Calculated properties

SiClI3 adsorbed on Si-terminated hexagonal MoSi2(10-11) / rev-vdW-DF2 / chlorine–silicon bond length in the adsorbate: 2.05 Å / max. Si-I bond length (adsorbate): 2.47 Å